Simulation summary

| Crystal | Case | Theory | Remark | Result |
|---|---|---|---|---|
| O-vacancy defect in an a-Ga-Zn-O film composition of Ga:Zn = 1:2 (atomic) | 156-atom cell, configuration 4 | HISS + transition-state theory with r2SCAN prefactors | a learned potential made the glass; not checked against measurements; the highest saddle's energy is only estimated | defect diffusivity at 100 °C in charge state +2, as log10(D in cm²/s) -27.5; defect diffusivity at 200 °C in charge state +2, as log10(D in cm²/s) -21.7; defect diffusivity at 300 °C in charge state +2, as log10(D in cm²/s) -17.9; defect diffusivity at 400 °C in charge state +2, as log10(D in cm²/s) -15.2 |
| O-vacancy defect in an a-Ga-Zn-O film composition of Ga:Zn = 2:1 (atomic) | 168-atom cell, configuration 4 | HSE06 (relaxed in HSE06) + transition-state theory with r2SCAN prefactors | a learned potential made the glass; not checked against measurements | defect diffusivity at 100 °C in charge state +2, as log10(D in cm²/s) -20.2; defect diffusivity at 200 °C in charge state +2, as log10(D in cm²/s) -16.1; defect diffusivity at 300 °C in charge state +2, as log10(D in cm²/s) -13.5; defect diffusivity at 400 °C in charge state +2, as log10(D in cm²/s) -11.7 |
| an O vacancy in amorphous In-Ga-Zn oxide (In:Ga:Zn = 2:1:2) | mean over samples | r2SCAN + transition-state theory | a learned potential made the glass; not checked against measurements | log10 defect diffusivity (cm²/s), 100 °C, E<sub>F</sub> at conduction band minimum, trapping at q = 0 -20.6; log10 defect diffusivity (cm²/s), 200 °C, E<sub>F</sub> at conduction band minimum, trapping at q = 0 -16.7; log10 defect diffusivity (cm²/s), 300 °C, E<sub>F</sub> at conduction band minimum, trapping at q = 0 -14.1; log10 defect diffusivity (cm²/s), 400 °C, E<sub>F</sub> at conduction band minimum, trapping at q = 0 -12.3 |
| interstitial H in amorphous In-Zn oxide (In:Zn = 1:5) | 150-atom sample no. 4 | DD-PBE0 + transition-state theory with r2SCAN prefactors | a learned potential made the glass; the activation energy is too high, to judge by measurements | defect diffusivity at 100 °C in charge state +1, as log10(D in cm²/s) -16.3; defect diffusivity at 200 °C in charge state +1, as log10(D in cm²/s) -13.5; defect diffusivity at 300 °C in charge state +1, as log10(D in cm²/s) -11.7; defect diffusivity at 400 °C in charge state +1, as log10(D in cm²/s) -10.4 |
| V_O in amorphous In-Ga-Zn-O (In:Ga:Zn = 1:3:2 at. ratio) | 168-atom cell, configuration 6 | HISS + transition-state theory with r2SCAN prefactors | a learned potential made the glass; not checked against measurements | defect diffusivity at 100 °C in charge state +2, as log10(D in cm²/s) -28.1; defect diffusivity at 200 °C in charge state +2, as log10(D in cm²/s) -22.7; defect diffusivity at 300 °C in charge state +2, as log10(D in cm²/s) -19.2; defect diffusivity at 400 °C in charge state +2, as log10(D in cm²/s) -16.7 |
| O-vacancy defect in an a-Ga-Zn-O film composition of Ga:Zn = 1:1 (atomic) | 162-atom cell, configuration 1 | HISS + transition-state theory with r2SCAN prefactors | a learned potential made the glass; not checked against measurements; the highest saddle's energy is only estimated | defect diffusivity at 100 °C in charge state +2, as log10(D in cm²/s) -28.7; defect diffusivity at 200 °C in charge state +2, as log10(D in cm²/s) -23.0; defect diffusivity at 300 °C in charge state +2, as log10(D in cm²/s) -19.3; defect diffusivity at 400 °C in charge state +2, as log10(D in cm²/s) -16.7 |
| interstitial H in amorphous InGaZnO4 of low density (4.75 g/cm³) | mean over samples | r2SCAN + transition-state theory | a learned potential made the glass; the activation energy is too high, to judge by measurements | log10 defect diffusivity (cm²/s), 100 °C, E<sub>F</sub> at conduction band minimum, trapping at q = -1 -21.0; log10 defect diffusivity (cm²/s), 200 °C, E<sub>F</sub> at conduction band minimum, trapping at q = -1 -16.9; log10 defect diffusivity (cm²/s), 300 °C, E<sub>F</sub> at conduction band minimum, trapping at q = -1 -14.2; log10 defect diffusivity (cm²/s), 400 °C, E<sub>F</sub> at conduction band minimum, trapping at q = -1 -12.3 |
| H interstitial in amorphous In-Ga-O (In:Ga = 2:1) | 180-atom cell, configuration 3 | HSE06 + transition-state theory with r2SCAN prefactors | a learned potential made the glass; the activation energy is too high, to judge by measurements | defect diffusivity at 100 °C in charge state +1, as log10(D in cm²/s) -20.6; defect diffusivity at 200 °C in charge state +1, as log10(D in cm²/s) -16.5; defect diffusivity at 300 °C in charge state +1, as log10(D in cm²/s) -13.8; defect diffusivity at 400 °C in charge state +1, as log10(D in cm²/s) -11.8 |
| hydrogen interstitial defect in amorphous In-Ga-Zn oxide of metal composition In:Ga:Zn = 3:1:1 | 168-atom cell, configuration 3 | r2SCAN + transition-state theory | a learned potential made the glass; the activation energy is too high, to judge by measurements; corrected for the glass's own relaxation | defect diffusivity at 100 °C in charge state +1, as log10(D in cm²/s) -16.8; defect diffusivity at 200 °C in charge state +1, as log10(D in cm²/s) -13.6; defect diffusivity at 300 °C in charge state +1, as log10(D in cm²/s) -11.5; defect diffusivity at 400 °C in charge state +1, as log10(D in cm²/s) -10.0 |
| hydrogen interstitial defect in amorphous In-Ga-Zn oxide of metal composition In:Ga:Zn = 3:2:1 | 174-atom cell, configuration 7 | HSE06 + transition-state theory with r2SCAN prefactors | a learned potential made the glass; the activation energy is too high, to judge by measurements | defect diffusivity at 100 °C in charge state +1, as log10(D in cm²/s) -19.2; defect diffusivity at 200 °C in charge state +1, as log10(D in cm²/s) -15.3; defect diffusivity at 300 °C in charge state +1, as log10(D in cm²/s) -12.8; defect diffusivity at 400 °C in charge state +1, as log10(D in cm²/s) -11.0 |
| interstitial H in amorphous Ga2O3 | mean over samples | HSE06 (relaxed in HSE06) + transition-state theory with r2SCAN prefactors | a learned potential made the glass; the activation energy is too high, to judge by measurements | log10 defect diffusivity (cm²/s), 100 °C, E<sub>F</sub> at conduction band minimum, trapping at q = -1 -21.5; log10 defect diffusivity (cm²/s), 200 °C, E<sub>F</sub> at conduction band minimum, trapping at q = -1 -17.2; log10 defect diffusivity (cm²/s), 300 °C, E<sub>F</sub> at conduction band minimum, trapping at q = -1 -14.4; log10 defect diffusivity (cm²/s), 400 °C, E<sub>F</sub> at conduction band minimum, trapping at q = -1 -12.4 |
| an O vacancy in amorphous In-Zn oxide (In:Zn = 1:2) | 156-atom sample no. 6 | r2SCAN + transition-state theory | a learned potential made the glass; not checked against measurements | defect diffusivity at 100 °C in charge state +2, as log10(D in cm²/s) -16.7; defect diffusivity at 200 °C in charge state +2, as log10(D in cm²/s) -13.6; defect diffusivity at 300 °C in charge state +2, as log10(D in cm²/s) -11.6; defect diffusivity at 400 °C in charge state +2, as log10(D in cm²/s) -10.3 |